Calculated properties

With DFT (LDA), we obtain for orthorhombic InGaTe5 (Cmc21) (remark: doubtful: it includes the strain energy of another functional's geometry) an alloy formation enthalpy from the Cmc21 parent compounds Ga2Te5 and In2Te5 of 3.413 meV per atom.